DFT results

reaction Al(CH3CH(CH2)CH3)Cl* → AlCl* + CH3CH(CH2)CH3* on Al/Cu-terminated θ-CuAl2(101)
functional: r2SCAN+rVV10//rev-vdW-DF2
remark: this method puts whole depositions too far uphill
reaction energy relative to isolated adsorbed species, without coadsorbate interactions: -0.04 eV

reaction Ti(cyclo[CCHCHCHCH])Cl3* → TiCl3* + cyclo[CCHCHCHCH]* on Si/Ti-terminated C54-TiSi2(131) (axes a < b < c)
functional: RPBE//rev-vdW-DF2
remark: this method puts whole depositions too far uphill; an adsorbate's ring lies on the surface, and has nearly left its metal; close to its periodic image, so may depend on the cell's size
reaction energy relative to isolated adsorbed species, without coadsorbate interactions: -1.82 eV

Fe [Im-3m], in shear on (123) along [-1-11], other stresses relaxed
functional: GGA-PBEsol
remark: functionals differ widely for this metal
τ_true(γ = 1.4%): 1.24 GPa
τ_true(γ = 3.5%): 2.95 GPa
τ_true(γ = 7%): 5.48 GPa
τ_true(γ = 10.5%): 7.36 GPa
τ_true(γ = 14%): 8.33 GPa
τ_true(γ = 17.5%): 8.86 GPa

gas-phase ligand exchange Ni(Me-amd)2 + BH3 → NiH(Me-amd) + BH2N(C(CH3)(NCH3))(CH3), Me-amd: N,N'-dimethylacetamidinate
functional: collision theory for hard spheres 5 Å across
remark: not checked against measurements; no saddle was found, and the real rate may be far lower; one step's saddle wasn't found in DFT; needs a change of spin, so may be far slower; the pair may be trapped as a complex
upper bound on log10(k∞/cm³ molecule⁻¹ s⁻¹) on the triplet surface at 100 °C: -9.2
upper bound on log10(k∞/cm³ molecule⁻¹ s⁻¹) on the triplet surface at 200 °C: -9.2
upper bound on log10(k∞/cm³ molecule⁻¹ s⁻¹) on the triplet surface at 300 °C: -9.1
upper bound on log10(k∞/cm³ molecule⁻¹ s⁻¹) on the triplet surface at 400 °C: -9.1

amorphous indium-gallium oxide (1:5 In:Ga), Ga atom (bonded to 5 O; 3.92 Å from the defect) at interstitial H (charge +1; as a hydroxyl; nearest metals Ga at 2.3 Å, Ga at 2.6 Å, Ga at 2.8 Å, Ga at 2.8 Å and Ga at 2.8 Å)
functional: LAK on r2SCAN geometries
remark: such values missed their lab check; a learned potential made the glass
⁷¹Ga quadrupole coupling C_Q (eQV_zz/h): 11.1 MHz

Pt [Fm-3m], free-standing 1.13 nm thick (111) film, 5 atomic layers, with 7.5 N atoms/nm² adsorbed in an ordered layer on the top face, 300 K, current along [1-21]
functional: PBEsol + non-self-consistent spin-orbit coupling
remark: not checked against measurements
Sharvin conductance per width GSh/W at a Fermi-level offset of -0.2 eV: 17.1 G₀/nm
Sharvin conductance per width GSh/W at a Fermi-level offset of -0.1 eV: 17.2 G₀/nm
Sharvin conductance per width GSh/W at a Fermi-level offset of +0.1 eV: 14.7 G₀/nm
Sharvin conductance per width GSh/W at a Fermi-level offset of +0.2 eV: 13.4 G₀/nm

reaction Al(CH3CH(CH2)CH3)3* → Al(CH3CH(CH2)CH3)2* + CH3CH(CH2)CH3* on Al-terminated RuAl(100) precovered with 1.9 Me-amd per nm², 1.61 nm² cell, Me-amd: N,N'-dimethylacetamidinate
functional: harmonic transition-state theory on optB88-vdW//rev-vdW-DF2
remark: the same calculation in rev-vdW-DF2 missed its lab check on clean surfaces' barriers; the barrier may be far too high, as the path may not begin at the reactant's lowest pose; the saddle has no imaginary mode on a rigid slab; may be too fast, as any rise to the separated fragments isn't counted
log10 of the forward rate coefficient in s⁻¹ at 200 °C: 7.9
log10 of the forward rate coefficient in s⁻¹ at 300 °C: 8.9
log10 of the forward rate coefficient in s⁻¹ at 400 °C: 9.6

GaAlAs2 (P-4m2) with C on 12.5% of the Ga sites (1.4×10²¹ cm⁻³), ordered alloy, periodic array of neutral dopants, at the undoped r2SCAN lattice, no spin-orbit coupling
functional: LAK on r2SCAN geometries
remark: not checked against measurements; its carriers are neither clearly free nor bound
position of the Γ conduction-band minimum relative to Ec before doping: 0.142 eV
EC at 0.94 of ΓM minus E_CBM (undoped host): 0.247 eV

water-induced Ge–O bond scission in the SiGe-oxide model cluster Ge(OH)F₂-OSiH₃ in aqueous media, 3 further explicit waters, in pure water, a second alternative to the lowest path found, associative path
functional: r2SCAN-D4/SMD//B3LYP-D4
remark: this method missed its lab check; rough, as a constrained structure stands in for a saddle
largest free energy barrier at 25 °C measured from the reactants or any preceding minimum: 40.8 kJ mol⁻¹

SiO2 on the polar faces of Al0.25Ga0.75N, N atom (bonded to 1 Si at 1.78 Å, 1 Al at 1.99 Å and 2 Ga at 2.01 to 2.02 Å; bonded to the added Si; 1.3 Å into the Al0.25Ga0.75N from the interface at the metal face (0001) of Al0.25Ga0.75N) at a Ga dangling bond (backed by three N) with Si in place of the Ga (charge +1; spin moment 1 μB; 0.8 Å into the Al0.25Ga0.75N from the interface at the metal face (0001) of Al0.25Ga0.75N) in a stack
functional: PBEsol ΔSCF on HSE06 geometries
remark: atoms' shifts narrowly missed their lab check; one small model of the interface
initial-state (IS) core-level shift ΔEIS of N 1s, with the mean binding energy inside the defect-free Al₀.₂₅Ga₀.₇₅N taken as zero: 0.81 eV
N 1s core-level shift due to final-state screening, measured from the interior average of the Al₀.₂₅Ga₀.₇₅N with the defect absent: 0.09 eV

a-C:H with 36 at.% H (modeled as C₉₆H₅₄), reaction C=C + NH3 → C(NH2)-CH of one molecule with one C=C bond, at one 1.35 Å bond picked as typical, with the attacked C bonded to 3 C, and the double bond's other C to 1 H and 2 C at angles of 120° and 124° to the bond
functional: PBE0-D3(BJ) on r2SCAN+rVV10 geometries
remark: the glass is a bond-switching model
calculated Γ-point band gap of the cell before the molecule is introduced: 3.67 eV
calculated zone-centre energy gap of the cell before the neighbouring molecule reacts: 3.69 eV
calculated HOMO–LUMO gap of the transition-state cell at Γ: 2.85 eV
calculated Eg(Γ) of the product cell: 3.77 eV

Hf(CH₃O)₄ + CH₃SH → Hf(CH₃O)₃(CH₃S) + CH₃OH (gas-phase protonolysis)
functional: ωB97M-V//ωB97X-D3(BJ)
remark: this method missed its lab check on activation energies; the saddle lies below the separated products
enthalpy of the singlet transition state relative to the separated reactants at 298 K: 16.0 kJ mol⁻¹

rutile SnO2 [P42/mnm], Cu on Sn's site, charge 0, spin 3/2, about C2v symmetry, nucleus: Cu with 6 O at 1.92 to 2.08 Å, part of the defect and with the most spin
functional: PBEsol on HSE06 geometries
remark: not checked against measurements; the ground state is unsure
copper-63 quadrupolar coupling constant: 6.05 MHz

Nb₂N [P-31m], O bound to the N vacancy, the lowest of the inequivalent N sites
functional: PBEsol on rescaled r2SCAN geometries
remark: not checked against measurements; includes the vacancy's move to another kind of site
base-10 logarithm of the number of vacancies per host atom needed to bind half of the oxygen atoms at 100 °C: -24.0
base-10 logarithm of the number of vacancies per host atom needed to bind half of the oxygen atoms at 400 °C: -13.5
base-10 logarithm of the number of vacancies per host atom needed to bind half of the oxygen atoms at 800 °C: -8.6

SiH₃CH₃(a) → CH₃(a) + SiH₃(a) on Si-terminated Mo₃Si(110) with 3.7 adsorbed PF₃ per nm², 1.35 nm² cell
functional: RPBE//rev-vdW-DF2
remark: the layer rearranges into a higher form than its reference, and a lower one may exist
transition-state energy relative to the separately adsorbed products: 0.88 eV
ETS − E(gas-phase reactant): 1.46 eV
transition-state destabilization relative to the clean surface, both energies referenced to the gas (positive = less stable): 1.22 eV

(111) face of TiN with NH filling all positions of the missing next nitrogen layer, surface N atom (bonded to 2 H and 3 Ti; donating an H bond to Cl, donating an H bond to N; 0.2 Å above the adsorbate-free surface's top heavy atom) beside intact adsorbed AlMe2Cl, coverage 1.08 per nm²
functional: RPBE ΔSCF on r2SCAN+rVV10 geometries
remark: its lab check passed, but had no case like this; an idealized termination; a bond of the surface opens
N 1s core-level binding energy (CLBE, Fermi-level reference, aligned to one measured peak): 397.93 eV
ΔBE(N 1s) vs. the substrate peak: 0.71 eV